{"formula": "Ti2TlBr6", "sg": "C2/m", "xc": "r2SCAN+U+rVV10", "nearest neighbours (Ti–Br) [Å]": 2.61, "nearest neighbours (Tl–Br) [Å]": 3.23}
{"formula": "Pt2TaTi", "sg": "P4/mmm", "xc": "DFT (r2SCAN)", "absorption of a small sphere in water (400 to 700 nm) [μm²/μm³]": 15, "absorption of a small sphere in water (700 to 1350 nm) [μm²/μm³]": 4.8}
{"formula": "PtNiY2", "sg": "P21/m", "xc": "DFT (r2SCAN)", "mean Bader charge (Y) [e]": 1.62, "mean Bader charge (Ni) [e]": -1.44, "mean Bader charge (Pt) [e]": -1.80}
{"formula": "Cs3Sc2PuTe6", "sg": "C2/m", "xc": "r2SCAN+rVV10", "electron effective mass [m_e]": 12.00}
{"formula": "Ba4Mn3O7(BO3)", "sg": "Amm2", "xc": "r2SCAN+U", "distance to the next valence band of its spin [eV]": 0.06}
{"formula": "IrCsP", "sg": "P4/nmm", "xc": "r2SCAN+rVV10", "formation energy [eV/atom]": -0.64}
{"formula": "Bi2CeO4Te", "sg": "P4/mmm", "xc": "r2SCAN+U", "states at the Fermi level per eV per atom of its element (Te 5p)": 0.24}
{"formula": "FeMnCl5", "sg": "C2/c", "xc": "r2SCAN+U+rVV10", "site moments (Mn) [μB]": 4.38, "site moments (Fe) [μB]": -3.86}
{"formula": "SnZnF4", "sg": "C2/c", "xc": "DFT (r2SCAN)", "nearest neighbours (Zn–F) [Å]": 1.99, "nearest neighbours (Sn–F) [Å]": 2.28}
{"formula": "Cu2NaH3S2O10", "sg": "C2/m", "xc": "r2SCAN+U", "formation energy [eV/atom]": -1.42}
{"formula": "C24H16F4N2O4", "sg": "P-1", "xc": "r2SCAN + spin-orbit coupling", "valence spin splitting [meV]": 0.00, "valence spin splitting coefficient α [eV Å]": 0.00, "conduction spin splitting [meV]": 0.00, "conduction spin splitting coefficient α [eV Å]": 0.00}
{"formula": "C6H2F4 (tetrafluorobenzene)", "sg": "C2/c", "xc": "hybrid DFT (HSE06)", "computed band gap [eV]": 4.84}
{"formula": "PdYSi3", "sg": "P2/m", "xc": "DFT (r2SCAN)", "computed band gap [eV]": 0.00}
{"formula": "TaCo", "sg": "Pnma", "xc": "DFT (r2SCAN)", "unscreened plasma energy of free electrons [eV]": 1.91, "least unscreened plasma energy over polarisations [eV]": 1.52, "lowest plasmon [eV]": 19.41, "sunlight absorbed by an opaque piece [%]": 43, "daylight through a 10 nm film [%]": 15, "width of hyperbolic range [eV]": 0.00}
{"formula": "SnPb3Ca2Te6", "sg": "C2/m", "xc": "r2SCAN+rVV10", "field gradient Vzz (Ca) [×10²¹ V/m²]": 0.083, "field gradient's asymmetry (Ca)": 0.72, "quadrupole coupling size (Ca) [MHz]": 0.082, "highest NQR line (Ca) [MHz]": 0.017, "field gradient Vzz (Sn) [×10²¹ V/m²]": 0.94, "field gradient's asymmetry (Sn)": 0.21}
{"formula": "Cd2SbBr", "sg": "I-42d", "xc": "hybrid DFT (HSE06)", "computed band gap [eV]": 1.22}
{"formula": "Pr3Si6N11", "sg": "P4bm", "xc": "hybrid DFT (HSE06)", "remark": "4f levels left out", "computed least direct gap [eV]": 4.07}
{"formula": "RhCsTe2", "sg": "R-3m", "xc": "r2SCAN+rVV10", "computed least direct gap with spin-orbit coupling [eV]": 0.77}
{"formula": "AmCa2Na3O6", "sg": "C2/m", "xc": "DFT (r2SCAN)", "electron density of states mass [m_e]": 4.7, "effective density of conduction states at 300 K [per cm³]": 2.6e+20, "distance to the next conduction band of its spin [eV]": 0.08, "distance to the conduction bottom of the other spin [eV]": 1.65, "hole mass [m_e]": 10, "hole density of states mass [m_e]": 12}
{"formula": "Ga4InIr5", "sg": "P4/mmm", "xc": "DFT (r2SCAN)", "reflectance (450 nm) [%]": 41, "reflectance (550 nm) [%]": 47, "reflectance (633 nm) [%]": 49, "reflectance (650 nm) [%]": 50}
{"formula": "Cd2OSe", "sg": "Cmc21", "xc": "DFT (r2SCAN)", "shear modulus [GPa]": 12.0, "Young's modulus [GPa]": 34.1, "Poisson ratio": 0.42, "density [g/cm³]": 6.53, "hydrostatic bulk modulus [GPa]": 71.3, "universal anisotropy index": 5.7}
{"formula": "Ca2Au4Al5", "sg": "Fmmm", "xc": "DFT (r2SCAN)", "states at the Fermi level [per eV per atom]": 0.27}
{"formula": "CuRuNiSi", "sg": "F-43m", "xc": "DFT (r2SCAN)", "mean Bader basin volume (Ni) [Å³]": 10.8, "mean Bader basin volume (Ru) [Å³]": 15.4, "mean Bader basin volume (Cu) [Å³]": 9.7, "mean Bader basin volume (Si) [Å³]": 10.7}
{"formula": "MgBiNaBr6", "sg": "P-31c", "xc": "r2SCAN+rVV10", "electrons per atom (filled shells, Bi 6s)": 2.0, "band centre from the valence band top (filled shells, Bi 6s) [eV]": -9.19, "electrons per atom (filled shells, Bi 6p)": 2.0, "electrons per atom (filled shells, Br 4p)": 5.5, "band centre from the valence band top (filled shells, Br 4p) [eV]": -1.47}